Calculated properties

Task: estimate the r2SCAN molecular dynamics result for a recoiling Ga atom in cubic GaP in No. 216 (primary knock-on atom with 4 bonds to phosphorus, 0 K simulation cell of 144 atoms, launched roughly 3° off [100] and 53° from head-on toward a bonded neighbor, launch line passing 1.8 Å from the phosphorus atom 4.2 Å ahead) (remark: not checked against measurements).
Answer: energy stored in the relaxed damage (after a recoil of 18.8 eV) 6.95 eV and energy stored in the relaxed damage (after a recoil of 20.6 eV) 6.95 eV

Task: estimate the RPBE result for an As dangling bond backed by one As atom, one Ga atom and one In atom near the Al2O3 interface with the As-terminated (001) face of In0.5Ga0.5As (1.3 Å into the In0.5Ga0.5As from interface 1, the upper As-terminated (001) face of In0.5Ga0.5As against Al2O3, total charge 0, reaction: As-H → bare As + H on a nearby anion) (remark: one path at one site in one model; the products have a lower arrangement; not checked against measurements).
Answer: reverse barrier 0.14 eV and reaction energy (final less initial state) 1.30 eV

Task: estimate the r²SCAN result for an O atom (bonded to 1 In and 3 Ga; 3.21 Å from the defect) at interstitial H (charge -1; as a hydroxyl; nearest metals Ga at 2.5 Å, Ga at 2.5 Å, Ga at 2.8 Å, In at 2.8 Å and In at 3.0 Å) in amorphous multicomponent oxide with In, Ga and Zn cations in a mole ratio of 1:2:1 (remark: not checked against measurements; a learned potential made the glass; it may ionize in a larger cell; metals trap two of the electrons, and in HSE06 such forms are almost never as stable as charge +1; includes a lasting rearrangement of the glass; without the cell's charged background, about 0.2 eV higher per unit of positive charge; with the core hole its sign may differ).
Answer: initial-state O 1s binding-energy shift (relative to its element's mean in the defect-free film) -0.10 eV and initial-state O 1s binding-energy shift (relative to the same atom without the defect) -0.25 eV

Q: What does ωB97M-V/SMD//B3LYP-D4 with 12 explicit outer waters and a learned potential's vibrations give for the aqueous conversion of [Hf(C2H3O2)2(H2O)4]²⁺ (dodecahedral, singlet, ligand bound by 4 carboxyl O) to [Hf(C2H3O2)(C2H4O2)(OH)(H2O)5]²⁺ (dodecahedral, singlet, ligand bound by 2 carboxyl O, protonated at carboxyl O) (balanced by liquid water; ligand, in any protonation state: acetate) (remark: not checked against measurements; unsure by about 10 kJ/mol)?
A: The standard Gibbs energy change at 25 °C is 16.0 kJ/mol.

Q: What does DD-r2SCAN give for a substitutional arsenic impurity adjacent to a hydrogen interstitial defect in cubic diamond (C) (total spin moment of 1 μB in the +1 charge state and 0 μB in the 0 charge state, with a metastable structure in the +1 charge state) (remark: the pair isn't bound at some charges; such values missed their lab check)?
A: The vertical emission energy if radiative (electron capture at charge +1) is 2.89 eV, the vertical photoionization energy (electron release from charge 0) is 3.86 eV, the vertical emission energy if radiative (hole capture at charge 0) is 1.72 eV and the vertical photoionization energy (hole release from charge +1) is 2.70 eV.

Task: estimate the HSE result for strontium on the hafnium site in 1T-HfS2.
Answer: distance from the Sr atom to its nearest neighbour, S (charge +2) 2.95 Å, displacement of the Sr atom from the lattice site (charge +2) 2.16 Å, distance from the Sr atom to its nearest neighbour, S (charge 0) 2.74 Å, displacement of the Sr atom from the lattice site (charge 0) 1.37 Å, distance from the Sr atom to its nearest neighbour, S (charge -2) 2.78 Å and displacement of the Sr atom from the lattice site (charge -2) 0.04 Å

Q: What does G0W0@ωB97X-D3(BJ)//ωB97X-D3(BJ) give for gaseous GaHBr (name: bromohydridogallium) (remark: not checked against measurements)?
A: The binding energy of occupied level 7 (counted from the highest, with levels of like energy grouped) is 15.3 eV, the binding energy of occupied level 8 (counted from the highest, with levels of like energy grouped) is 23.8 eV, the binding energy of occupied level 9 (counted from the highest, with levels of like energy grouped) is 27.2 eV and the binding energy of occupied level 10 (counted from the highest, with levels of like energy grouped) is 27.2 eV.

Q: What does r2SCAN ΔSCF on r2SCAN+rVV10 geometries give for an Al atom (in C3H7AlO; bonded to O, and to 3 O of the surface) of the adsorbed product of the step O-H* + O-AlMe(OiPr)* → (O)2Al(OiPr)* + CH4 (earlier: AlMe2(OiPr) monomer binds at O-H and loses Me as CH4) on hydroxylated monoclinic HfO2(-111), with 2.3 terminal OH and 2.3 bridging OH per nm² (coverage 0.76 per nm²) (remark: not checked against measurements; the product may have lower forms)?
A: The core-level Al 2p3/2 binding-energy shift (relative to Al bonded to O and 2 C in gaseous AlMe2(OiPr)) is -0.76 eV, the initial-state part of the Al 2p3/2 shift (relative to Al bonded to O and 2 C in gaseous AlMe2(OiPr)) is 0.53 eV and the final-state (screening) part of the Al 2p3/2 shift (relative to Al bonded to O and 2 C in gaseous AlMe2(OiPr)) is -1.29 eV.

Task: estimate the r²SCAN result for a phosphorus interstitial defect in tetragonal Ru2Al3 in No. 139 (ground-state configuration, P adjacent to 2 Al and 4 Ru, for PH3 reacting to give dissolved P and free H2) (remark: not checked against measurements).
Answer: solution energy (without zero-point energy) 2.62 eV and solution energy (with zero-point energy) 2.46 eV

Task: estimate the r²SCAN result for an O atom (bonded to 3 Ga; 3.73 Å from the defect) at an O vacancy holding one H (charge -1; as H on metal; the missing O was bonded to 3 Ga; nearest metals Ga at 1.7 Å, Ga at 1.9 Å, Ga at 2.1 Å, Ga at 3.1 Å and Ga at 3.3 Å) in amorphous-phase Ga2O3 (remark: such values missed their lab check; a learned potential made the glass; metals trap two of the electrons; includes a lasting rearrangement of the glass).
Answer: quadrupole coupling C_Q of ¹⁷O 4.92 MHz and field-gradient asymmetry η 0.47

Q: What does r2SCAN-D4/SMD//B3LYP-D4 give for HBr-mediated W–O bond scission in the WO3 model cluster WO2(OH)-OWO2OH in water (3 extra explicit H2O, [preassociated etchant] = 1 M, via initial coordination of the entering group to the metal) (remark: this method missed its lab check; the metal has fewer neighbors than in many solids, so may react far more easily than its film; the metal may hold too few waters; ωB97M-V's barriers on metals are below measured ones; forms with a further bridge, which can be much lower, were left out)?
A: The Gibbs energy barrier at 25 °C (largest rise from the reactants or any minimum reached first) is 49.7 kJ/mol and the log10 of the Eyring rate per bond in s⁻¹ (25 °C, 1 mol/L of preassociated etchant) is 4.1.

Task: estimate the BEEF-vdW on rev-vdW-DF2 geometries result for an ordered monolayer of the phosphonic acid C10H6F17O3P (R-PO(OH)2 → RPO3H* + H*, R = 1H,1H,2H,2H-perfluorodecyl, H* on a surface anion) on uncoated GaN(10-10) substrate (surface density 2.03 molecules per nm², 1 in each cell) (remark: this kind of calculation missed its lab check; such changes were mostly too negative; protons moved, so the layer isn't quite the equation's product).
Answer: change in work function on coating (the step in the vacuum level, with no band bending) 0.73 eV

Task: estimate the r²SCAN result for strontium on the indium site in monoclinic ordered In0.125Al0.875N in No. 8 (atomically ordered alloy).
Answer: Bader charge of the Sr atom (defect charge +1) 1.43 e and Bader charge of the Sr atom (defect charge -1) 1.37 e

Task: estimate the RPBE on r2SCAN+rVV10 geometries result for an MFM capacitor at V = 0 (film: Pca21 Hf0.5Zr0.5O2 (111), both electrodes: Ru (0001)) (6 cation planes thick, ordered alloy, hcp Ru strained to fit the film, abrupt single-domain model, polarization counted from cubic fluorite, with Mo in place of all the outermost cations and 1 O added for each outermost cation at its top interface, polarized away from the top interface) (remark: not checked against measurements).
Answer: out-of-plane electric field in the film (negative if it opposes the polarization) -2.5 MV/cm

Q: What does LAK on r2SCAN geometries give for an O atom (bonded to 1 Ga and 3 Zn; 3.13 Å from the defect) at an O vacancy holding one H (charge -1; as H on metal; the missing O was bonded to 1 Ga and 2 Zn; nearest metals Zn at 1.3 Å, Zn at 2.0 Å, Ga at 2.7 Å, Ga at 3.2 Å and Ga at 3.4 Å) in amorphous Ga-Zn-O with Ga:Zn = 1:2 (remark: such values missed their lab check; a learned potential made the glass; metals trap two of the electrons, and in HSE06 such forms are almost never as stable as charge +1)?
A: The quadrupole coupling C_Q of ¹⁷O is 2.79 MHz.

Q: What does r2SCAN+rVV10 give for an unsupported (101) slab of rutile GeO2 (space group P42/mnm) containing 6 cation layers (2×1 supercell of 46 Å², on each face 1 O sites each replaced by 2 F) (remark: not checked against measurements)?
A: The effective coordination number in cation layer 1 (counted from the surface, mean of both faces) is 4.5, the effective coordination number in cation layer 2 (counted from the surface, mean of both faces) is 6.0 and the effective coordination number in cation layer 3 (counted from the surface, mean of both faces) is 6.0.